1. CaZn₂Si₄As₆ (space group P312, trigonal): DFT (PBEsol) bulk modulus B 70 GPa
2. Na5B6C6 (space group P-31m): DFT (r2SCAN) bulk modulus B 131 GPa